First-principles data

formula & space group & theory & remark & ΔE$_{mix}$ vs. P21/m CoNi$_{2}$Si$_{3}$ and P21/m CoPt$_{2}$Si$_{3}$ [meV/atom] \\
\hline
monoclinic Co$_{2}$NiPt$_{3}$Si$_{6}$ & Pm & rSCAN & doubtful: it includes the strain energy of another functional's geometry & 12.00 \\
CoNiPtSi3 & Pm, monoclinic & HSE & doubtful: it includes the strain energy of another functional's geometry & 6.726 \\